First-principles data

Q: What does HSE06 hybrid DFT give for an aluminum-for-manganese substitution in In2CuMnS4 [I-42m, No. 121] (substitution level 1/4)?
A: The DOS within ~0.4 eV of E_F is 0.230 states/eV per atom, the spin polarization around the Fermi energy is -14.10 %, the total spin magnetic moment of the cell is 11.71 μB and the largest atomic spin magnetic moment is 4.238 μB.